formula; case; theory; remark; binding energy of the Ir 4f7/2 photoemission line (zero at the Fermi level, calibrated using one measured line) [eV]; XPS chemical shift of Ir 4f7/2 from the substrate component [eV]; Ir 4f7/2 initial-state shift vs. the substrate line [eV]; final-state component of the Ir 4f7/2 CLS (referenced to the substrate line) [eV]
bare Ir(111) slab; "surface Ir atom (bonded to 9 Ir, and to Zn of the adsorbate; level with the adsorbate-free surface's top heavy atom; one of 3 alike) beside the adsorbed product of the step ZnEt* → Zn* + Et* (earlier: ZnEt2 dissociates at its bond to Et), θ = 0.98 nm⁻²"; r2SCAN ΔSCF on r2SCAN+rVV10 geometries; "its lab check passed, but had no case like this; the product may have lower forms"; 60.30; -0.51; -0.55; 0.04